Computed values

KEuCr2O8 in C2/m by r²SCAN -> hole mass along the a-axis 4.7 mₑ, hole effective mass along the b axis 14 mₑ
Ce3Na2Br8 in P1 by r²SCAN+U -> hole mass along the a-axis 0.84 mₑ, hole effective mass mh* at 11° to the [01−1] axis 13 mₑ, hole effective mass mh* at 10° to the [011] axis 34 mₑ